Calculated properties

When GaIrZr in Pnma, orthorhombic is calculated with r2SCAN, the zirconium electric field gradient (V$_{zz}$) is 3.78 ×10²¹ V/m², the EFG asymmetry (Zr) is 0.39, the absolute value of eQV_zz/h at the zirconium nucleus is 16.1 MHz, the highest Zr NQR frequency is 4.69 MHz, the gallium electric field gradient (V$_{zz}$) is 5.37 ×10²¹ V/m² and the EFG asymmetry (Ga) is 0.76.
When LiK$_2$P in Cmcm, orthorhombic is calculated with r2SCAN+rVV10, the absolute value of eQV_zz/h at the lithium nucleus is 0.484 MHz, the highest Li NQR frequency is 0.242 MHz, the phosphorus electric field gradient (V$_{zz}$) is 1.29 ×10²¹ V/m² and the EFG asymmetry (P) is 0.25.